{"formula": "FeV2Si", "sg": "No. 40", "xc": "DFT-r2SCAN", "field gradient Vzz (Fe) [×10²¹ V/m²]": 0.40, "field gradient's asymmetry (Fe)": 0.26, "field gradient Vzz (Si) [×10²¹ V/m²]": 1.08, "field gradient's asymmetry (Si)": 0.85}
{"formula": "In5Rh2La4", "sg": "No. 10", "xc": "DFT-r2SCAN", "field gradient Vzz (Rh) [×10²¹ V/m²]": 14.7, "field gradient's asymmetry (Rh)": 0.87}
{"formula": "Zn9Cu3Ti", "sg": "No. 12", "xc": "DFT-r2SCAN", "field gradient Vzz (Ti) [×10²¹ V/m²]": 0.72, "field gradient's asymmetry (Ti)": 0.82, "quadrupole coupling size (Ti) [MHz]": 4.33, "highest NQR line (Ti) [MHz]": 0.861}
{"formula": "ZnEr2BaO5", "sg": "No. 62", "xc": "DFT-r2SCAN", "field gradient Vzz (Ba) [×10²¹ V/m²]": 11.3, "field gradient's asymmetry (Ba)": 0.17, "quadrupole coupling size (Ba) [MHz]": 64.6, "highest NQR line (Ba) [MHz]": 32.4, "field gradient Vzz (Zn) [×10²¹ V/m²]": 4.84, "field gradient's asymmetry (Zn)": 0.11}
{"formula": "ZnAg2GeS4", "sg": "No. 31", "xc": "DFT-r2SCAN", "field gradient Vzz (Ge) [×10²¹ V/m²]": -1.18, "field gradient's asymmetry (Ge)": 0.99, "quadrupole coupling size (Ge) [MHz]": 5.59, "highest NQR line (Ge) [MHz]": 0.852}
{"formula": "Bi2SmO4Br", "sg": "No. 123", "xc": "DFT-r2SCAN", "field gradient Vzz (Bi) [×10²¹ V/m²]": -21.1, "field gradient's asymmetry (Bi)": 0.00, "quadrupole coupling size (Bi) [MHz]": 215, "highest NQR line (Bi) [MHz]": 35.9, "field gradient Vzz (O) [×10²¹ V/m²]": 7.13, "field gradient's asymmetry (O)": 0.88}
{"formula": "PdNiSc4", "sg": "No. 216", "xc": "DFT-r2SCAN", "field gradient Vzz (Ni) [×10²¹ V/m²]": 5.67, "field gradient's asymmetry (Ni)": 0.00, "quadrupole coupling size (Ni) [MHz]": 22.2, "highest NQR line (Ni) [MHz]": 11.1, "field gradient Vzz (Pd) [×10²¹ V/m²]": 1.15, "field gradient's asymmetry (Pd)": 0.00}
{"formula": "YLiRb2At6", "sg": "No. 225", "xc": "r2SCAN+rVV10", "field gradient Vzz (Rb) [×10²¹ V/m²]": 0.00, "field gradient Vzz (Li) [×10²¹ V/m²]": 0.00, "field gradient Vzz (Y) [×10²¹ V/m²]": 0.00, "field gradient Vzz (At) [×10²¹ V/m²]": 35.1, "field gradient's asymmetry (At)": 0.00}
{"formula": "Ti2Y2O5Te2", "sg": "No. 139", "xc": "r2SCAN+rVV10", "field gradient Vzz (Te) [×10²¹ V/m²]": 6.91, "field gradient's asymmetry (Te)": 0.00}
{"formula": "CdGeAsP", "sg": "No. 24", "xc": "DFT-r2SCAN", "field gradient Vzz (Cd) [×10²¹ V/m²]": 4.80, "field gradient's asymmetry (Cd)": 0.70, "field gradient Vzz (Ge) [×10²¹ V/m²]": -0.25, "field gradient's asymmetry (Ge)": 0.54, "quadrupole coupling size (Ge) [MHz]": 1.17, "highest NQR line (Ge) [MHz]": 0.190}
{"formula": "BiInPt5", "sg": "No. 123", "xc": "DFT-r2SCAN", "field gradient Vzz (In) [×10²¹ V/m²]": -1.70, "field gradient's asymmetry (In)": 0.00, "quadrupole coupling size (In) [MHz]": 31.7, "highest NQR line (In) [MHz]": 5.28, "field gradient Vzz (Bi) [×10²¹ V/m²]": -10.7, "field gradient's asymmetry (Bi)": 0.00}
{"formula": "Mo3Zr2Ge4", "sg": "No. 14", "xc": "DFT-r2SCAN", "field gradient Vzz (Zr) [×10²¹ V/m²]": -1.72, "field gradient's asymmetry (Zr)": 0.33, "quadrupole coupling size (Zr) [MHz]": 7.32, "highest NQR line (Zr) [MHz]": 2.15}